{"compound": "monoclinic HfO2", "space_group": "P21/c", "system": "Nb_Hf-V_O, charge 0, spin 1/2, on the O site with 4 Hf at a mean 2.20 Å, about C1 symmetry, nucleus: Hf with 6 O at 2.02 to 2.26 Å, 3.33 Å from the atom with the most spin", "method": "HSE06", "remark": "hardly checked against measurements for such a metal; the isotropic part lacks core polarization", "¹⁷⁷Hf isotropic hyperfine parameter a_iso [MHz]": -13.1, "dipolar ¹⁷⁷Hf hyperfine coupling constant T (A∥ = a_iso + 2T) [MHz]": -1.20}
{"compound": "ordered Hf0.5Zr0.5O2", "space_group": "Pc", "system": "W_Hf-V_Zr, polar orthorhombic phase, Hf and Zr in alternate (001) planes, charge -1, spin 1/2, about C1 symmetry, nucleus: Hf with 7 O at 2.01 to 2.29 Å, 4.18 Å from the atom with the most spin", "method": "r²SCAN on HSE06 geometries", "remark": "this charge is never the stable one; the isotropic part lacks core polarization", "¹⁷⁷Hf isotropic hyperfine parameter a_iso [MHz]": 18.5, "dipolar ¹⁷⁷Hf hyperfine coupling constant T (A∥ = a_iso + 2T) [MHz]": 3.15}